{"formula": "zirconium(III) nitride (ZrN)", "sg": "P-62m, no. 189", "case": "keeping the ZrO lattice", "experimental value": "unstrained ZrN (cubic rocksalt, Fm-3m): bulk modulus 249 GPa", "xc": "r2SCAN", "bulk modulus B [GPa]": 231}